DFT results

GeNi₃ (#139) was studied in r2SCAN, where its real part of the relative permittivity at 633 nm equals -9.1 and its optical dielectric constant (imaginary part, 633 nm) equals 17. MgMoNi₆ (#123) was studied in r2SCAN, where its real part of the relative permittivity at 633 nm equals -7.9 and its optical dielectric constant (imaginary part, 633 nm) equals 42.